First-principles data

At the dielectric-dependent r²SCAN hybrid on r²SCAN geometries level, interstitial Ta at the Lomer edge dislocation in Si (space group Fd-3m) (Burgers vector 1/2⟨110⟩, line along ⟨110⟩, glide plane (001), core structure: 5/7 ring, one defect per 15.4 Å of line) (remark: the same calculation in r2SCAN missed its lab check; the crystal between the cell's cores is strongly sheared) shows a binding energy to the dislocation (positive = attractive) for a mid-gap Fermi level, charge state -1 at the core and 0 in the bulk of 1.42 eV.
According to dielectric-dependent r²SCAN hybrid on r²SCAN geometries, Na interstitial at the C-core 90° basal Shockley partial dislocation in SiC (space group P6_3mc) (4H polytype, Burgers vector 1/3⟨1-100⟩, line along ⟨11-20⟩, glide plane (0001), core structure: glide set, with the double-period reconstruction, one defect per 12.3 Å of line) (remark: the same calculation in r2SCAN missed its lab check in Si) has a binding energy to the dislocation in charge state +1 (positive = attractive) of 2.02 eV.
According to PBEsol, Sc on Mo's site at the 1/2⟨111⟩ 71° mixed dislocation in Mo (space group Im-3m) (Burgers vector 1/2⟨111⟩, line along ⟨111⟩, glide plane (110), one defect per 8.1 Å of line) (remark: the same calculation in r2SCAN missed its lab check in other metals) has an Eb to the dislocation, positive if attractive of 0.61 eV.
According to HSE06 on r²SCAN geometries, oxygen on the arsenic sublattice at the Ga-core 90° Shockley partial dislocation in GaAs (space group F-43m) (Burgers vector 1/6⟨112⟩, line along ⟨110⟩, glide plane (111), core structure: glide set, with the double-period reconstruction, one defect per 16.0 Å of line) (remark: the same calculation in r2SCAN missed its lab check in Si; includes the potential of a charged line, which depends on the cell) has a binding energy to the dislocation in charge state +1 (positive = attractive) of 1.23 eV and a binding energy to the dislocation in charge state -1 (positive = attractive) of 1.09 eV.
At the PBEsol level, interstitial W at the 1/2⟨111⟩ screw dislocation in W (space group Im-3m) (Burgers vector 1/2⟨111⟩, line along ⟨111⟩, one defect per 8.2 Å of line) (remark: the same calculation in r2SCAN missed its lab check; may not be converged with the cell's size) shows an Eb to the dislocation, positive if attractive of 3.40 eV.